Simulation summary

According to r²SCAN, Y2Pt3Zn in Pmc21 has a total magnetic moment per atom of 0.00 μB/atom.

According to r²SCAN, Li2SrH4 in Cmmm has a theoretical density of 1.99 g/cm^3 and a signed distance to the hull of all other phases (positive above) of 118 meV atom⁻¹.

According to r²SCAN, LaFeAs2 in P21/m has a theoretical density of 6.78 g/cm^3, a signed distance to the hull of all other phases (positive above) of 40 meV atom⁻¹, a cohesive energy per atom of 4.52 eV/atom and a density of states at the Fermi energy of 0.25 per eV per atom.

At the r2SCAN+rVV10 level, ThSb2 in P4/nmm shows a total magnetic moment per atom of 0.00 μB/atom.